First-principles data

r²SCAN on HSE06 geometries gives a Pd-for-Hf substitution in monoclinic HfO₂ (charge -3, spin 1/2, about C1 symmetry, nucleus: Hf with 7 O at 1.95 to 2.29 Å, 3.67 Å from the atom with the most spin) (remark: hardly checked against measurements for such a metal; the isotropic part lacks core polarization) an isotropic hyperfine coupling constant of ¹⁷⁷Hf of 4.60 MHz and a dipolar ¹⁷⁷Hf hyperfine coupling constant T (A∥ = a_iso + 2T) of -0.41 MHz.